DFT results

CdNa$_3$OF$_3$ in P4/mmm by r²SCAN -> volumetric mass density 4.26 g cm⁻³, energy above the convex hull of competing phases 39 meV/atom, cohesive energy (E$_{coh}$) 3.71 eV per atom
CrSi in P4/nmm by GGA-PBEsol -> volumetric mass density 5.78 g cm⁻³, energy above the convex hull of competing phases 82 meV/atom, D(E$_F$) 0.37 per eV per atom [experimental value: CrSi (B20, P213): density = 5.38 g/cm³]
LuCaBaHO$_3$ in Pnma by r²SCAN -> volumetric mass density 6.27 g cm⁻³, cohesive energy (E$_{coh}$) 5.55 eV per atom
W$_2$Ti$_2$C$_3$ in Cmmm by GGA-PBEsol -> volumetric mass density 10.79 g cm⁻³, energy above the convex hull of competing phases 62 meV/atom, D(E$_F$) 0.38 per eV per atom
Pt$_2$Co in P6$_3$/mmc by r²SCAN -> volumetric mass density 17.50 g cm⁻³, cohesive energy (E$_{coh}$) 5.46 eV per atom, D(E$_F$) 0.803 per eV per atom
Be3TaN3 in P-6m2 by r²SCAN -> volumetric mass density 7.51 g cm⁻³, energy above the convex hull of competing phases 39 meV/atom, cohesive energy (E$_{coh}$) 6.04 eV per atom
Ca$_2$C$_3$ in Pa-3 by r²SCAN -> volumetric mass density 2.33 g cm⁻³, energy above the convex hull of competing phases 22 meV/atom, cohesive energy (E$_{coh}$) 5.66 eV per atom
CuSc5S8 in F-43m by r²SCAN -> volumetric mass density 3.06 g cm⁻³, energy above the convex hull of competing phases 40 meV/atom, cohesive energy (E$_{coh}$) 5.36 eV per atom